Computed values

Task: estimate the optB88-vdW//rev-vdW-DF2 result for N₂O* → NO* + N* on Ru(0001) precovered with 9.8 O/nm² (periodic surface cell of 1.02 square nanometres) (remark: the same calculation in rev-vdW-DF2 missed its lab check on clean surfaces' barriers; the barrier may be too high, as the path starts above the reactants' lowest state).
Answer: forward activation barrier from the adsorbed reactant 0.89 eV, activation barrier for the back reaction starting from separately adsorbed products 1.76 eV, E_TS relative to the gas-phase reactant 0.16 eV and change in apparent activation energy relative to the clean surface, both measured from the gas phase 1.31 eV

Task: estimate the rev-vdW-DF2 result for the reaction Al(N(CH3)2)(Cp)* → Al(Cp)* + N(CH3)2* on Al/Cu-terminated θ-CuAl2(101) (remark: this method missed its lab check).
Answer: forward activation barrier from the adsorbed reactant 0.42 eV

Task: estimate the rev-vdW-DF2 result for the reaction AlH(CH3)2* → Al(CH3)2* + H* on Al/Ni-terminated NiAl(110) precovered with 22.4 Ni per nm² (0.94 nm² cell) (remark: this method missed its lab check on clean surfaces' barriers; the surface itself rearranges; the program warned about an electronic state; the layer rearranges into a higher form than its reference, and a lower one may exist; an adsorbed state may be short-lived; it may split as it lands).
Answer: forward activation barrier from the adsorbed reactant 0.10 eV

Task: estimate the r2SCAN+rVV10//rev-vdW-DF2 result for the reaction Al(C2H5)3* → Al(C2H5)2* + C2H5* on Al/Co-terminated CoAl(110) precovered with 4.4 Cl per nm² (0.91 nm² cell) (remark: the same calculation in rev-vdW-DF2 missed its lab check on clean surfaces' barriers; the layer rearranges into a higher form than its reference, and a lower one may exist; an adsorbed state may be short-lived; it may split as it lands; the saddle has no imaginary mode on a rigid slab; the slab's lower magnetic state isn't used).
Answer: forward activation barrier from the adsorbed reactant 0.21 eV

Q: What does r2SCAN+rVV10//rev-vdW-DF2 give for the reaction Ir(MeCp)(cod)* → Ir(MeCp)* + cod* on Ir(111) precovered with 1.2 (MeCp) per nm² (1.61 nm² cell, cod: 1,5-cyclooctadiene) (remark: the same calculation in rev-vdW-DF2 missed its lab check on clean surfaces' barriers; a lower path, on which other bonds change too, may exist; DFT didn't follow the whole path)?
A: The forward activation barrier from the adsorbed reactant is 2.08 eV and the E_TS relative to the gas-phase reactant is 0.66 eV.

Task: estimate the rev-vdW-DF2 result for decomposition of SiH₂I₂* to SiH₂I* + I* on Ni/Si-terminated NiSi(111) preloaded with 5.2 I/nm² (periodic surface cell of 1.16 square nanometres) (remark: this method missed its lab check on clean surfaces' barriers; it may split as it lands; the surface itself rearranges).
Answer: forward activation barrier from the adsorbed reactant 1.48 eV

Task: estimate the RPBE//rev-vdW-DF2 result for the reaction N2H4* → 2 NH2* on Mo(110) precovered with 6.2 I per nm² (1.12 nm² cell) (remark: only an estimate, as no saddle converged).
Answer: forward activation barrier from the adsorbed reactant 0.77 eV, activation barrier for the back reaction starting from separately adsorbed products 3.13 eV and change in apparent activation energy relative to the clean surface, both measured from the gas phase 1.42 eV

Task: estimate the rev-vdW-DF2 result for the reaction RhCp(CO)2* → Rh(CO)2* + (Cp)* on Rh(211) precovered with 7.9 O per nm² (periodic surface cell of 1.78 square nanometres) (remark: this method missed its lab check on clean surfaces' barriers; the layer rearranges into a higher form than its reference, and a lower one may exist; an adsorbate's ring lies on the surface, and has nearly left its metal).
Answer: forward activation barrier from the adsorbed reactant 0.60 eV

Q: What does RPBE//rev-vdW-DF2 give for the reaction Zr(CH3)2Cp2* → Zr(CH3)2(Cp)* + (Cp)* on Si-terminated ZrSi2(021) (axes c < a < b) (remark: the path may rise further; only an estimate, as no saddle converged)?
A: The forward activation barrier from the adsorbed reactant is 2.89 eV and the E_TS relative to the gas-phase reactant is 2.98 eV.

Task: estimate the r2SCAN+rVV10//rev-vdW-DF2 result for the reaction CH3C(N)NC* → CH2C(N)NC* + H* on Al/Ru-terminated RuAl(110) (remark: the same calculation in rev-vdW-DF2 missed its lab check; the slab's lower magnetic state isn't used).
Answer: forward activation barrier from the adsorbed reactant 0.88 eV

Task: estimate the rev-vdW-DF2 result for the reaction Ni(CH2CHCH2)(Cp)* → Ni(CH2CCH2)(Cp)* + H* on Ni-terminated δ-Ni2Si(100) (axes b < a < c) (remark: this method missed its lab check; an adsorbate's ring lies on the surface, and has nearly left its metal; the barrier may be too low, as DFT didn't follow the whole path; DFT didn't follow the whole path).
Answer: forward activation barrier from the adsorbed reactant 1.51 eV

Q: What does optB88-vdW//rev-vdW-DF2 give for CH₃CH(CH₃)NCHCH₃* dissociating to CH₃CH(CH₃)NCCH₃* + H* on Al/Cu-terminated η2-CuAl(001) (b < c < a) (remark: the same calculation in rev-vdW-DF2 missed its lab check)?
A: The forward activation barrier from the adsorbed reactant is 0.44 eV and the E_TS relative to the gas-phase reactant is -1.49 eV.

Task: estimate the optB88-vdW//rev-vdW-DF2 result for the reaction SiHF2* → SiHF* + F* on Si/Ti-terminated Ti5Si3(0001) (remark: the same calculation in rev-vdW-DF2 missed its lab check; the program warned about an electronic state; the barrier may be too low, as DFT didn't follow the whole path).
Answer: forward activation barrier from the adsorbed reactant 0.41 eV

Q: What does r2SCAN+rVV10//rev-vdW-DF2 give for the reaction SiClF2* → SiF2* + Cl* on Mo/Si-terminated tetragonal MoSi2(110) (remark: the same calculation in rev-vdW-DF2 missed its lab check)?
A: The forward activation barrier from the adsorbed reactant is 0.09 eV.

Task: estimate the RPBE//rev-vdW-DF2 result for Cl loss from WCl₅* to give WCl₄* and Cl* on the Si-terminated (112) facet of tetragonal-phase WSi₂ already carrying 5.6 I adatoms per nm² (periodic surface cell of 1.24 square nanometres) (remark: the surface itself rearranges; the layer rearranges into a higher form than its reference, and a lower one may exist; the layer has a lower arrangement that the search missed; may include a further rebuilding of the surface; the reactant is unbound in this method, so this means little; the top lies below the separated reactants or products).
Answer: forward activation barrier from the adsorbed reactant -0.16 eV

Q: What does RPBE//rev-vdW-DF2 give for the bond scission of adsorbed AlH(CH₃)₂ that gives AlH(CH₃)* and CH₃* on the Al-terminated (101̄1) surface of Ni₂Al₃?
A: The forward activation barrier from the adsorbed reactant is 0.31 eV and the E_TS relative to the gas-phase reactant is -1.02 eV.